DFT results

Task: estimate the r2SCAN+rVV10 result for the (001) surface of NaCa2IO6 [P21/c].
Answer: semilocal ionization energy 4.82 eV and electron affinity (semilocal DFT) 1.07 eV

Task: estimate the r²SCAN result for the (0001) surface of Sc6SeO12 [R-3].
Answer: semilocal ionization energy 7.20 eV and electron affinity (semilocal DFT) 3.85 eV

Q: What does r²SCAN give for the BaMgO2(01-12) surface [No. 152]?
A: The semilocal ionization energy is 5.20 eV and the electron affinity (semilocal DFT) is 1.42 eV.

Q: What does r²SCAN give for the O2SrZn(1 0 1) surface [No. 62]?
A: The semilocal ionization energy is 4.43 eV and the electron affinity (semilocal DFT) is 1.66 eV.